Computed values

C3 N3 Nb2 Ti4 (Pm), +1.6% biaxial strain in the (001) plane
functional: PBE
N(E) within ~0.4 eV of EF: 0.343 states/eV per atom